Calculated properties

[PET-OMat-S (machine-learned potential)] YZnNiGe2 (I-4m2): incompressibility = 99 GPa
[LDA] NaBaAs (P-6m2): incompressibility = 34 GPa
[GFN1-xTB (tight binding)] tetragonal In₈NP₇ (No. 115): incompressibility = 67 GPa
[PBEsol] tetragonal Zn₂OS (No. 122): incompressibility = 108 GPa
[SevenNet-l3i5 (machine-learned potential)] YPdSn (P-62m): incompressibility = 91 GPa
[MACE-MPA-0 (machine-learned potential)] monoclinic AgCu₃Ba₂O₄ (No. 12): incompressibility = 59 GPa
[HISS] tetragonal Sc₄GaN₅ (No. 82): incompressibility = 166 GPa
[PBEsol] LiSb3O4I2 (Amm2): incompressibility = 46 GPa
[HSE06+D3(BJ)] trigonal MoSnS₃Te (No. 156): incompressibility = 46 GPa
[MACE-MPA-0 (machine-learned potential)] hexagonal Ti₄N₂PAs (No. 187): incompressibility = 212 GPa
[PBEsol] monoclinic InAlGa₄As₂Sb₄ (No. 5): incompressibility = 54 GPa
[PET-OMat-S (machine-learned potential)] orthorhombic CuNiSc (No. 74): incompressibility = 119 GPa
[PBEsol] Ta2Pd (Fmmm): incompressibility = 219 GPa
[PET-OMat-S (machine-learned potential)] tetragonal AlCuSc₂ (No. 123): incompressibility = 81 GPa
[PBEsol] tetragonal AlInCdTe₄ (No. 82): incompressibility = 27 GPa
[LDA] Li2RuIn (F-43m): incompressibility = 88 GPa